First-principles data

crystal & symmetry & case & theory & remark & result \\
\hline
RuSi & Pm-3m & in tension along [111], other stresses relaxed & DFT-r2SCAN & - & lateral strain normal to both the tensile axis and [1$\bar{1}$0] at 1% elongation -0.4 %; lateral strain normal to both the tensile axis and [1$\bar{1}$0] at 2.5% elongation -0.8 %; lateral strain normal to both the tensile axis and [1$\bar{1}$0] at 5% elongation -1.6 %; lateral strain normal to both the tensile axis and [1$\bar{1}$0] at 7.5% elongation -2.2 % \\
amorphous SiO2 with 4.1 OH per nm² & - & reaction O-H* + MoCl5 → O-MoCl4* + HCl at a full inhibitor layer of benzotriazole (bound by benzotriazole + OH* → C6H4N3* + H2O; 2.1 per nm²), less one molecule per cell,, 1.45 nm² cell, gas at 10 Pa & transition-state theory on HSE06-D3(BJ)//r2SCAN+rVV10 & not checked against measurements; one patch of a glass that a learned potential made; the reference layer relaxed to a lower form; the slab has a lower form; with estimated vibrations & common logarithm of the net per-site reaction rate in s⁻¹ at 250 °C, competition from other reactions ignored 1.1; common logarithm of the net per-site reaction rate in s⁻¹ at 400 °C, competition from other reactions ignored 0.6; common logarithm of the net per-site reaction rate in s⁻¹ at 550 °C, competition from other reactions ignored 0.4 \\
a 5-atom Au cluster on bare TiN(111), ending in Ti & - & lowest form found, unreacted with the surface & DFT-PBEsol & the same calculation in r2SCAN+rVV10 missed its lab check; includes a change of the slab's own moment; the slab's magnetism may be an artefact & formation energy per metal atom (reference: bulk metal) -0.88 eV; binding energy per atom relative to free atoms (positive = bound) 4.61 eV; fragmentation energy, N → 3 + 2 atoms, both fragments adsorbed 0.14 eV \\
InGaZnO$_4$ (amorphous) & - & O atom (bonded to 1 Ga and 2 Zn; 2.97 Å from the defect) at interstitial H (charge +1; as a hydroxyl; nearest metals Ga at 2.4 Å, In at 2.6 Å, Ga at 2.8 Å, Ga at 2.9 Å and Zn at 3.0 Å) & LAK on r2SCAN geometries & such values missed their lab check; a learned potential made the glass; includes a lasting rearrangement of the glass & electric quadrupole coupling constant C_Q of the O-17 nucleus 4.68 MHz \\
tungsten monocarbide & P$\bar{6}$m2 & Ni impurity, Δμ$_i$ ≤ 0 and vacancy E$_f$ ≥ 0 as the only bounds on the rich limits, no limits from other compounds & DFT-r2SCAN & this method missed its lab check & equilibrium activation energy Q for diffusion via W vacancies in the W-rich limit, measured from its lowest-energy site 9.33 eV; equilibrium activation energy Q for diffusion via C vacancies in the W-rich limit, measured from its lowest-energy site 6.31 eV; equilibrium activation energy Q for diffusion via W vacancies in the C-rich limit, measured from its lowest-energy site 8.87 eV; equilibrium activation energy Q for diffusion via C vacancies in the C-rich limit, measured from its lowest-energy site 7.69 eV \\
Si-Si bond oxidation by H$_2$O$_2$ in water (silicon cluster model SiHF$_2$-SiH$_3$) & - & with 3 extra water molecules treated explicitly, 1 mol L⁻¹ etchant, oxidation via a multistep mechanism & B3LYP-D4/C-PCM & this method missed its lab check & free energy rise between the two structures that determine the ωB97M-V barrier (25 °C) 54.3 kJ/mol \\
gaseous Pt(OH)2 & - & name: dihydroxoplatinum & ωB97X-D3(BJ) & a ground state's spin is unsure & platinum–oxygen distance (centre to ligand) 1.867 Å; ∠O–Pt–O 180 degrees \\
Cl + Mn system (two neutral atoms in free space) & - & classical trajectories on the repulsive branch of the lowest potential curve found, at the stated c.m. energy & scalar-relativistic ωB97M-V & not checked against measurements & cross section for momentum transfer at an energy of 100 eV 3.10 Å²; cross section for momentum transfer at an energy of 300 eV 1.83 Å²; cross section for momentum transfer at an energy of 1000 eV 0.923 Å²; cross section for momentum transfer at an energy of 3000 eV 0.428 Å² \\
gas-phase reaction WCl(OH)5 → W(OH)5 + Cl & - & - & a collision-limit estimate on ωB97M(2)//PBE0-D3(BJ) & not checked against measurements & upper bound on log10(k∞/s⁻¹) at 200 °C -13.7; upper bound on log10(k∞/s⁻¹) at 300 °C -8.4; upper bound on log10(k∞/s⁻¹) at 400 °C -4.7 \\
gas-phase dissociation CH2FCHF → CHF=CHF + H & - & parent molecule: 1,2-difluoroethyl radical & ωB97M-V//ωB97X-D3(BJ) & not checked against measurements & bond dissociation energy (BDE) at 0 K 1.62 eV \\
interstitial H in amorphous In-Ga oxide (In:Ga = 1:2) & - & 180-atom sample no. 2 & DD-PBE0 + transition-state theory with r2SCAN prefactors & a learned potential made the glass; the activation energy is too high, to judge by measurements & activation energy of the defect's diffusivity at charge +1, 100 to 400 °C 1.30 eV; log₁₀(D₀ / cm² s⁻¹) for charge state +1, 100–400 °C -1.1 \\
bare, unpassivated (110) RuAl & - & surface Ru atom (bonded to 6 Al and 4 Ru, and to C and O of the adsorbate; 0.1 Å above the adsorbate-free surface's top heavy atom; one of 3 alike) beside intact adsorbed Mo(CO)6, surface coverage 1.00 nm⁻² & RPBE ΔSCF on r2SCAN+rVV10 geometries & its lab check passed, but had no case like this; its calibration, in a metal, may not carry over; at best metastable, as a reacted form is lower & Ru 3d5/2 binding energy (referenced to the Fermi level, calibrated to one measured line) 278.97 eV \\
pristine Ir(111) & - & N atom (in NH2; bonded to 2 H, and to 2 Ir of the surface; one of 2 alike) of the adsorbed product of the step N2H4 → NH2* + NH2* (N2H4 dissociates at its N-N bond), surface coverage 0.98 nm⁻² & r2SCAN+rVV10 & the product may have lower forms & r(N-H) 1.02 Å; d$_{min}$(N_ads–Ir_surf) 2.06 Å; maximum bond length r$_{max}$(N–Ir_surf) 2.10 Å; height relative to the topmost heavy atom of the surface before adsorption 1.8 Å \\
zinc blende Al0.83Sc0.17N with In on 16.7% of the cation sites & - & stress-free, one quasi-random Al32Sc8In8N48 cell & DFT-PBEsol & not checked against measurements & a 4.552 Å \\
cyclo-C(CH$_2$CH$_3$)CH$_2$CH$_2$CHCHCH adsorbed on Ru(0001) & - & - & rev-vdW-DF2 & - & ΔZPE_ads -0.08 eV; net charge of the adsorbed species by Bader analysis -0.32 e; work function change upon adsorption at one adsorbate per 1.02 nm² -1.28 eV; largest harmonic frequency of the adsorbed species 3043 cm⁻¹ \\
MoN & Pnma & neutral Mo vacancy, rich limits set by the pure elements or spontaneous vacancies, ignoring other compounds & RPBE on r2SCAN geometries & not checked against measurements; the perfect host can distort, which makes this less sure & formation energy under Mo-rich conditions 0.53 eV; formation energy under N-rich conditions 0.09 eV \\
gaseous Ni(dmamp)2 & - & dmamp: 1-dimethylamino-2-methyl-2-propoxo & PBE0-D3(BJ) & a ground state's spin is unsure & Ni-L bond length (L bound through O) 1.832 Å; Ni-L bond length (L bound through N) 1.949 Å; IAO net atomic charge on the central nickel atom 0.95 e; atoms-in-molecules (AIM) charge of the central Ni atom 1.00 e \\
gas-phase ion-pair formation e⁻ + GaCpMe → GaCp⁺ + CH3⁻ + e⁻ & - & - & B2GP-PLYP-D3(BJ)//ωB97X-D3(BJ) & not checked against measurements & thermodynamic threshold (T = 0 K) 8.44 eV \\
freestanding (210)-oriented antipolar Pbca ZrO$_2$ thin film with a thickness of 3 cation layers & - & 10.1 x 5.3 x 5.1 Å reference cell for hkl, uncovered surfaces & r2SCAN+rVV10 & not checked against measurements; it may have no barrier to the lower form; only metastable & tensile (+) or compressive (−) surface stress along the cell's 5.08 Å axis -1.55 N/m; transverse surface stress (90° to the 5.08 Å cell axis, tensile > 0) 2.87 N/m; absolute in-plane shear surface stress parallel to the 5.08 Å cell edge 0.08 N/m \\
magnesium monoxide & - & substitutional aluminum on the magnesium site (Al$_\text{Mg}$), charge state +1, free-carrier scattering neglected, defect concentration 1 × 10²⁰ cm⁻³ & r2SCAN + T-matrix and Boltzmann transport & this method missed its lab check on dopants that give free carriers; the defect's scattering is probably a little low & phonon thermal conductivity k$_{ph}$ at 300 K for a Casimir length of 20 nm 18.5 W m-1 K-1; phonon thermal conductivity k$_{ph}$ at 300 K for a Casimir length of 100 nm 30.3 W m-1 K-1; phonon thermal conductivity k$_{ph}$ at 300 K for a Casimir length of 1000 nm 41.3 W m-1 K-1 \\
gaseous BBr2 & - & name: boron dibromide & ωB97X-D3(BJ) & - & boron–bromine distance (centre to ligand) 1.878 Å; ∠Br–B–Br 126 degrees \\
bare Al(100) & - & removal of one surface atom as Al(g), 1.27 nm² cell & r2SCAN+rVV10 & not checked against measurements; an upper bound & removal energy at the easiest site found, with any ligands taken from the surface 4.15 eV \\
amorphous Al$_2$O$_3$ with 7.2 OH/nm² & - & reaction O-[C3H9Si]* + MoCl5 → O-MoCl4* + [C3H9Si]Cl at a full inhibitor layer of (dimethylamino)trimethylsilane (bound by SiMe3(NMe2) + H* → SiC3H9* + C2H7N; 2.7 per nm²), less one molecule per cell,, 1.11 nm² periodic slab, gas held at 10 Pa & transition-state theory on HSE06-D3(BJ)//r2SCAN+rVV10 & not checked against measurements; one patch of a glass that a learned potential made; the slab has a lower form; with estimated vibrations & common logarithm of the net per-site reaction rate in s⁻¹ at 250 °C, competition from other reactions ignored -2.2; common logarithm of the net per-site reaction rate in s⁻¹ at 400 °C, competition from other reactions ignored 0.0; common logarithm of the net per-site reaction rate in s⁻¹ at 550 °C, competition from other reactions ignored 0.0 \\
cobalt metal & P6$_3$/mmc & isolated 0.79 nm thick (0001) slab, 4-layer slab at 300 K, current in the [11$\bar{2}$0] direction & DFT-PBEsol & not checked against measurements; a lower magnetic state may have been missed & width-normalized ballistic conductance 12.6 G₀/nm; ballistic Landauer conductance per cross-sectional area G/A 1.24 ×10¹⁵ S/m²; per-area ballistic conductance ratio (G/A)/(G/A)_bulk 1.11; ratio of electrical conductivity to that of the bulk for a common constant relaxation time 1.31; majority-spin fraction of the ballistic conductance 44 % \\